DFT results

We ran r2SCAN meta-GGA on Ti3S (space group #82) and found that its NN Ti–S separation is 2.46 Å. When Ca2Pd4AuSb3 (space group #115) is calculated with r2SCAN meta-GGA, the NN Pd–Sb separation is 2.54 Å, the NN Pd–Au separation is 2.69 Å and the NN Ca–Pd separation is 3.36 Å. We ran r2SCAN meta-GGA on Sc3AuN (space group #167) and found that its NN Sc–N separation is 2.22 Å and its NN Sc–Au separation is 2.75 Å. We ran r2SCAN meta-GGA on Au2AgSb (space group #47) and found that its NN Au–Sb separation is 2.82 Å and its NN Au–Ag separation is 2.87 Å.